{"formula": "arsenopyrite FeAsS", "case": "-2% (100) biaxial strain", "xc": "PET-MAD-S 1.6 (machine-learned potential)", "energy relative to the unstrained cell [meV/atom]": 13.94, "mean in-plane stress, positive in tension [GPa]": -8.254}
{"formula": "Si2GeSn", "sg": "Pmm2", "case": "strained +3% in shear between [100] and [001]", "xc": "GFN1-xTB (tight binding)", "energy relative to the unstrained cell [meV/atom]": 2.196, "shear stress [GPa]": 0.957}
{"formula": "WMo3S8", "sg": "Pmm2", "case": "strained +5.4% in shear between [100] and [010]", "xc": "GFN1-xTB (tight binding)", "remark": "doubtful: it relaxed to a cell whose proportions differ from the given one's by over 8%", "energy relative to the unstrained cell [meV/atom]": 1.163, "shear stress [GPa]": 0.338}
{"formula": "rhombohedral BiFeO3", "sg": "R3c", "case": "-1% biaxial strain in the (10-10) plane", "xc": "PET-OMat-S (machine-learned potential)", "remark": "not the ground state", "energy relative to the unstrained cell [meV/atom]": 1.343, "mean in-plane stress, positive in tension [GPa]": -1.675}
{"formula": "In5GaN6", "sg": "P3m1", "case": "[11-20] axis strained uniaxially by -2%", "xc": "DFT-PBEsol", "energy relative to the unstrained cell [meV/atom]": 3.042, "uniaxial stress, positive in tension [GPa]": -3.245}
{"formula": "WMo3Se2Te6", "sg": "P3m1", "case": "[0001] axis strained uniaxially by -0.75%", "xc": "rVV10", "energy relative to the unstrained cell [meV/atom]": 0.229, "uniaxial stress, positive in tension [GPa]": -0.389}
{"formula": "MoGeSi", "sg": "I4mm", "case": "[001] axis strained uniaxially by -1.5%", "xc": "DFT-PBE", "energy relative to the unstrained cell [meV/atom]": 3.513, "uniaxial stress, positive in tension [GPa]": -5.498}
{"formula": "TiTaSiGe", "sg": "Cm", "case": "strained +3.6% in shear between [001] and [010]", "xc": "PET-OMAD-S (machine-learned potential)", "energy relative to the unstrained cell [meV/atom]": 3.275, "shear stress [GPa]": 1.868}
{"formula": "InAl2N3", "sg": "Cm", "case": "-1.6% (100) biaxial strain", "xc": "PET-OMat-S+D3(BJ) (machine-learned potential)", "energy relative to the unstrained cell [meV/atom]": 6.096, "mean in-plane stress, positive in tension [GPa]": -5.199}
{"formula": "SiBr4", "sg": "P21/c", "case": "[001] axis strained uniaxially by -0.75%", "xc": "rev-vdW-DF2", "energy relative to the unstrained cell [meV/atom]": 0.177, "uniaxial stress, positive in tension [GPa]": -0.092}
{"formula": "InGa3N4", "sg": "P3m1", "case": "biaxially strained by +1% in the (0001) plane, cell otherwise fixed", "xc": "DFT-PBEsol", "energy relative to the unstrained cell [meV/atom]": 2.845, "mean in-plane stress, positive in tension [GPa]": 3.846}
{"formula": "AuBe5-type ZrNi5", "case": "+1.2% (111) biaxial strain", "xc": "EAM (force field)", "energy relative to the unstrained cell [meV/atom]": 2.812, "mean in-plane stress, positive in tension [GPa]": 3.068}